crystal  symmetry  system  theory  remark  result
RbCdCO3F  P-6c2  K substituting for Rb, 1 in 6  optB88-vdW  doubtful: it includes the strain energy of another functional's geometry  substitution energy E_sub 0.01 eV
ScMnGe  #189  -  HSE06  -  average DOS within approximately ±0.2 eV of the Fermi level 0.436 states/eV per atom; spin polarisation near the Fermi level -22.06 %; largest local magnetic moment (spin contribution) 3.771 Bohr magnetons
VPd₃  #221  Mo_V center, 25% Mo  r²SCAN  doubtful: the average over energy may be far from the value at the Fermi level itself, and can even change the other way  average DOS within approximately ±0.4 eV of the Fermi level 0.827 states/eV per atom; spin polarisation near the Fermi level 69.51 %
CaIr₄Si₂ (001)  #136  7.6 Å film  PBEsol  -  average DOS within approximately ±0.2 eV of the Fermi level 0.829 states/eV per atom
Ti4CoPd  P4/mmm  neutral Ti vacancy (13-fold site), 24-atom cell, from the pure elements  PET-OMat-S (machine-learned potential)  -  E_f 2.86 eV
Na3AuIn2  Fd-3m  neutral In-on-Au antisite, 24-atom cell, from the pure elements  PBEsol  -  E_f 0.79 eV
Co₄Cu  #139  neutral V_Cu center, 25-atom cell, Cu-rich  PET-OMat-S (machine-learned potential)  -  E_f 1.43 eV
Sc₃Zn₉Al₂  #12  neutral Zn_Al center, 28-atom cell, from the pure elements  HSE06  doubtful: it includes the strain energy of another functional's geometry  E_f 0.13 eV